Compound & Symmetry & Method & Result \\
\hline
FeAlO3 & R-3, No. 148 & r2SCAN+U & conduction-band density-of-states effective mass 16 m_0; effective DOS Nc (T = 300 K) 1.6e+21 cm⁻³; splitting between the lowest CB and the next like-spin CB 0.00 eV; hole effective mass mp* 4.8 m_0; effective hole mass for density of states calculations 10 m_0; hole effective density of states (Nv) at 300 K 8e+20 cm⁻³ \\
C24H26Co & P-1 & r2SCAN+rVV10 & conduction-band density-of-states effective mass 4.5 m_0; effective DOS Nc (T = 300 K) 2.4e+20 cm⁻³; splitting between the lowest CB and the next like-spin CB 0.44 eV; spin splitting between the conduction band edges 0.05 eV; hole effective mass mp* 7.2 m_0; effective hole mass for density of states calculations 4.5 m_0 \\
CoFeCrO4 & P4122, No. 91 & r2SCAN+U & conduction-band density-of-states effective mass 3.7 m_0; effective DOS Nc (T = 300 K) 1.8e+20 cm⁻³; splitting between the lowest CB and the next like-spin CB 0.01 eV; spin splitting between the conduction band edges 1.11 eV; hole effective mass mp* 6.6 m_0; effective hole mass for density of states calculations 4.3 m_0 \\
InCrTaO6 & P42nm, No. 102 & r2SCAN+U & conduction-band density-of-states effective mass 2.7 m_0; effective DOS Nc (T = 300 K) 1.1e+20 cm⁻³; splitting between the lowest CB and the next like-spin CB 0.00 eV; spin splitting between the conduction band edges 1.77 eV; hole effective mass mp* 2.8 m_0; effective hole mass for density of states calculations 2.7 m_0 \\
Ca3C3Se & Cmmm, No. 65 & r2SCAN meta-GGA & conduction-band density-of-states effective mass 0.59 m_0; effective DOS Nc (T = 300 K) 1.1e+19 cm⁻³; E_CB2 − E_CB1 1.29 eV; hole effective mass mp* 1.0 m_0; effective hole mass for density of states calculations 1.2 m_0; hole effective density of states (Nv) at 300 K 3.3e+19 cm⁻³ \\
MgCdZn2Te4 & I-42m & r2SCAN+rVV10 & conduction-band density-of-states effective mass 0.14 m_0; effective DOS Nc (T = 300 K) 1.3e+18 cm⁻³; E_CB2 − E_CB1 0.91 eV; hole effective mass mp* 0.60 m_0; effective hole mass for density of states calculations 1.4 m_0; hole effective density of states (Nv) at 300 K 4.2e+19 cm⁻³ \\
AcPaSi2O8 & I-4m2, No. 119 & r2SCAN meta-GGA & conduction-band density-of-states effective mass 24 m_0; effective DOS Nc (T = 300 K) 2.9e+21 cm⁻³; E_CB2 − E_CB1 0.00 eV; hole effective mass mp* 1.4 m_0; effective hole mass for density of states calculations 7.7 m_0; hole effective density of states (Nv) at 300 K 5.4e+20 cm⁻³ \\
Rb2BaSrBr6 & P21/c, No. 14 & r2SCAN+rVV10 & conduction-band density-of-states effective mass 0.37 m_0; effective DOS Nc (T = 300 K) 5.6e+18 cm⁻³; E_CB2 − E_CB1 0.66 eV; hole effective mass mp* 5.6 m_0; effective hole mass for density of states calculations 6.3 m_0; hole effective density of states (Nv) at 300 K 4e+20 cm⁻³ \\
Rb2CuPdF6 & I4/mmm & r2SCAN meta-GGA & conduction-band density-of-states effective mass 4.4 m_0; effective DOS Nc (T = 300 K) 2.3e+20 cm⁻³; splitting between the lowest CB and the next like-spin CB 0.15 eV; hole effective mass mp* 1.5 m_0; effective hole mass for density of states calculations 2.7 m_0; hole effective density of states (Nv) at 300 K 1.1e+20 cm⁻³ \\
K2TeS4 & C2/m, No. 12 & r2SCAN+rVV10 & conduction-band density-of-states effective mass 2.8 m_0; effective DOS Nc (T = 300 K) 1.2e+20 cm⁻³; E_CB2 − E_CB1 0.09 eV; hole effective mass mp* 1.1 m_0; effective hole mass for density of states calculations 4.2 m_0; hole effective density of states (Nv) at 300 K 2.2e+20 cm⁻³ \\
SbBO4 & I41/amd, No. 141 & r2SCAN meta-GGA & conduction-band density-of-states effective mass 0.30 m_0; effective DOS Nc (T = 300 K) 4.2e+18 cm⁻³; E_CB2 − E_CB1 1.67 eV; hole effective mass mp* 2.0 m_0; effective hole mass for density of states calculations 3.1 m_0; hole effective density of states (Nv) at 300 K 1.4e+20 cm⁻³ \\
RbAgYCl6 & C2 & r2SCAN+rVV10 & conduction-band density-of-states effective mass 12 m_0; effective DOS Nc (T = 300 K) 9.9e+20 cm⁻³; splitting between the lowest CB and the next like-spin CB 4.16 eV; hole effective mass mp* 7.8 m_0; effective hole mass for density of states calculations 6.4 m_0; hole effective density of states (Nv) at 300 K 4.1e+20 cm⁻³ \\
CuCd2F8 & C2/m, No. 12 & r2SCAN meta-GGA & conduction-band density-of-states effective mass 15 m_0; effective DOS Nc (T = 300 K) 1.5e+21 cm⁻³; splitting between the lowest CB and the next like-spin CB 0.61 eV; hole effective mass mp* 3.6 m_0; effective hole mass for density of states calculations 14 m_0; hole effective density of states (Nv) at 300 K 1.3e+21 cm⁻³ \\
ordered Cd0.5Zn0.5Te & R3m, No. 160 & r2SCAN+rVV10 & conduction-band density-of-states effective mass 0.11 m_0; effective DOS Nc (T = 300 K) 9.1e+17 cm⁻³; E_CB2 − E_CB1 0.95 eV; hole effective mass mp* 0.50 m_0; effective hole mass for density of states calculations 1.2 m_0; hole effective density of states (Nv) at 300 K 3.2e+19 cm⁻³ \\
CsRbCd2Sb2 & P-3m1, No. 164 & r2SCAN+rVV10 & conduction-band density-of-states effective mass 0.085 m_0; effective DOS Nc (T = 300 K) 6.2e+17 cm⁻³; E_CB2 − E_CB1 0.11 eV; hole effective mass mp* 0.33 m_0; effective hole mass for density of states calculations 0.85 m_0; hole effective density of states (Nv) at 300 K 2e+19 cm⁻³ \\
Rb2PbU3O12 & R-3m, No. 166 & r2SCAN meta-GGA & conduction-band density-of-states effective mass 3.9 m_0; effective DOS Nc (T = 300 K) 2e+20 cm⁻³; E_CB2 − E_CB1 0.01 eV; hole effective mass mp* 2.4 m_0; effective hole mass for density of states calculations 7.5 m_0; hole effective density of states (Nv) at 300 K 5.2e+20 cm⁻³ \\
Ga2(HPO3)3·4H2O & P21 & r2SCAN meta-GGA & conduction-band density-of-states effective mass 1.5 m_0; effective DOS Nc (T = 300 K) 4.8e+19 cm⁻³; E_CB2 − E_CB1 0.66 eV; hole effective mass mp* 30 m_0; effective hole mass for density of states calculations 20 m_0; hole effective density of states (Nv) at 300 K 2.3e+21 cm⁻³ \\
NaW6CCl18 & P1, No. 1 & r2SCAN+U+rVV10 & conduction-band density-of-states effective mass 6.8 m_0; effective DOS Nc (T = 300 K) 4.5e+20 cm⁻³; splitting between the lowest CB and the next like-spin CB 0.00 eV; spin splitting between the conduction band edges 0.00 eV; hole effective mass mp* 19 m_0; effective hole mass for density of states calculations 6.0 m_0 \\
RbK2UCl6 & R3, No. 146 & r2SCAN+U & conduction-band density-of-states effective mass 0.94 m_0; effective DOS Nc (T = 300 K) 2.3e+19 cm⁻³; splitting between the lowest CB and the next like-spin CB 0.10 eV; spin splitting between the conduction band edges 0.12 eV; effective hole mass for density of states calculations 41 m_0; hole effective density of states (Nv) at 300 K 6.6e+21 cm⁻³ \\
LiPbUCl6 & P-31c & r2SCAN+U & conduction-band density-of-states effective mass 1.8 m_0; effective DOS Nc (T = 300 K) 6.3e+19 cm⁻³; splitting between the lowest CB and the next like-spin CB 0.00 eV; spin splitting between the conduction band edges 0.20 eV; effective hole mass for density of states calculations 24 m_0; hole effective density of states (Nv) at 300 K 2.9e+21 cm⁻³ \\
Cd(CH4N2S)2(SCN)2 & P-1 & r2SCAN+rVV10 & conduction-band density-of-states effective mass 3.0 m_0; effective DOS Nc (T = 300 K) 1.3e+20 cm⁻³; E_CB2 − E_CB1 0.37 eV; hole effective mass mp* 8.0 m_0; effective hole mass for density of states calculations 12 m_0; hole effective density of states (Nv) at 300 K 1.1e+21 cm⁻³ \\
La2ZrN2Se2 & I4/mmm & r2SCAN meta-GGA & conduction-band density-of-states effective mass 1.0 m_0; effective DOS Nc (T = 300 K) 2.5e+19 cm⁻³; E_CB2 − E_CB1 0.25 eV; hole effective mass mp* 0.46 m_0; effective hole mass for density of states calculations 0.86 m_0; hole effective density of states (Nv) at 300 K 2e+19 cm⁻³ \\
Cs2Rb3KBr6 & C2/m, No. 12 & r2SCAN+rVV10 & conduction-band density-of-states effective mass 0.38 m_0; effective DOS Nc (T = 300 K) 5.9e+18 cm⁻³; E_CB2 − E_CB1 0.80 eV; hole effective mass mp* 4.1 m_0; effective hole mass for density of states calculations 7.9 m_0; hole effective density of states (Nv) at 300 K 5.5e+20 cm⁻³ \\
KCu2NbSe4 & Ama2 & r2SCAN+rVV10 & conduction-band density-of-states effective mass 3.5 m_0; effective DOS Nc (T = 300 K) 1.6e+20 cm⁻³; E_CB2 − E_CB1 0.00 eV; hole effective mass mp* 1.2 m_0; effective hole mass for density of states calculations 2.0 m_0; hole effective density of states (Nv) at 300 K 7e+19 cm⁻³ \\